{"compound": "InN", "method": "PBE+D3", "lowest optical phonon at the zone centre (negative if imaginary) [cm⁻¹]": 82.87}
{"compound": "Cd₄SSeTe₂", "space_group": "R3m, No. 160", "method": "MACE-MPA-0 (machine-learned potential)", "lowest optical phonon at the zone centre (negative if imaginary) [cm⁻¹]": 23.20}
{"compound": "Sc₃Ga₂Al₃N₈", "space_group": "Cm, No. 8", "method": "MACE-MPA-0 (machine-learned potential)", "lowest optical phonon at the zone centre (negative if imaginary) [cm⁻¹]": -102.8}
{"compound": "In2PAs", "space_group": "P-4m2", "system": "+2.25% biaxial strain in the (001) plane", "method": "GFN1-xTB (tight binding)", "lowest optical phonon at the zone centre (negative if imaginary) [cm⁻¹]": 38.00}
{"compound": "TiSi", "space_group": "Cmmm, No. 65", "system": "(010) in-plane biaxial strain of -1%", "method": "DFT (PBE)", "lowest optical phonon at the zone centre (negative if imaginary) [cm⁻¹]": 111.2}
{"compound": "In2GaAlSb4", "space_group": "R3m", "method": "DFT-LDA", "lowest optical phonon at the zone centre (negative if imaginary) [cm⁻¹]": 30.03}
{"compound": "SnC₂O₆", "space_group": "C222, No. 21", "method": "SevenNet-l3i5 (machine-learned potential)", "lowest optical phonon at the zone centre (negative if imaginary) [cm⁻¹]": -182.5}
{"compound": "Mg₃ZnO₄", "space_group": "Cmmm, No. 65", "system": "-2.4% [010] uniaxial strain", "method": "DFT (PBEsol)", "lowest optical phonon at the zone centre (negative if imaginary) [cm⁻¹]": 149.0}
{"compound": "B2 NiAl", "system": "+2% axial strain along [111] at fixed cross-section", "method": "EAM (force field)", "lowest optical phonon at the zone centre (negative if imaginary) [cm⁻¹]": 298.5}
{"compound": "Ga₂BAs₃", "space_group": "P3m1, No. 156", "system": "(0001) biaxial strain, ε∥ = +2%, ε⊥ = 0", "method": "MACE-MPA-0 (machine-learned potential)", "lowest optical phonon at the zone centre (negative if imaginary) [cm⁻¹]": 58.86}
{"compound": "ZnIn2Se4", "space_group": "I-4", "system": "+2% biaxial strain in the (001) plane, other dimensions held", "method": "DFT (PBE)", "lowest optical phonon at the zone centre (negative if imaginary) [cm⁻¹]": 65.72}
{"compound": "1T-HfSe₂", "space_group": "P3̄m1, No. 164", "system": "(0001) biaxial strain, ε∥ = +3%, ε⊥ = 0", "method": "PBE+D3(BJ)", "lowest optical phonon at the zone centre (negative if imaginary) [cm⁻¹]": 93.58}
{"compound": "FeBiCl", "space_group": "Pmn21", "method": "SevenNet-0 (machine-learned potential)", "remark": "doubtful: it relaxed to a cell whose proportions differ from the given one's by over 8%", "lowest optical phonon at the zone centre (negative if imaginary) [cm⁻¹]": 32.32}
{"compound": "BN", "space_group": "Fmm2, No. 42", "system": "+2.4% [100] uniaxial strain", "method": "DFT-LDA", "lowest optical phonon at the zone centre (negative if imaginary) [cm⁻¹]": 758.0}
{"compound": "BiTaSe₄", "space_group": "Cm, No. 8", "method": "PET-OMat-S (machine-learned potential)", "lowest optical phonon at the zone centre (negative if imaginary) [cm⁻¹]": 32.14}
{"compound": "Cd₂SSe", "space_group": "R3m, No. 160", "method": "Stillinger-Weber (force field)", "lowest optical phonon at the zone centre (negative if imaginary) [cm⁻¹]": 84.74}